DFT-r2SCAN run on Zr₂MoGe₂Si₄ (space group C222, no. 21) finished: volume = 15.9 Å³ per atom
DFT-PBEsol run on GaAl₄As₄Sb (space group I-4m2, no. 119) finished: volume = 24.1 Å³ per atom
r2SCAN+rVV10 run on MoW3Te8 (space group Imm2), +2% biaxial strain in the (010) plane finished: energy relative to the unstrained cell = 9.694 meV/atom, mean in-plane stress, positive in tension = 2.972 GPa
DFT-r2SCAN run on Ni₂Cu₃Au₃ (space group P2/m, no. 10), on the lattice of Pt2Cu3Au3 finished: mean distance to the nearest neighbour = 2.654 Å, mean distance from the Ni site to its 12 nearest neighbours = 2.695 Å